Computed values

At the r2SCAN level, Sn in Si(001) at +3% strain under Cl at Δμ = −0.04 eV shows an excess surface free energy per unit area of 0.418 J/m^2, a distance to the nearest phase transition of 0.96 eV and a segregation energy ΔE_seg of -0.0849 eV.